Simulation summary

Within r2SCAN, monoclinic Mg2Zn2CdSe4Te (Cm) (Cm atomic arrangement with 50% mixed pairs) is found to have a relative energy vs. the Cm ordering with 47% heteroatomic pairs of -1.515 meV atom⁻¹.